[PW91] ordered Hf0.25Ti0.75Si [Pmn21], -1.5% (001) biaxial strain: calculated band gap = 0.00 eV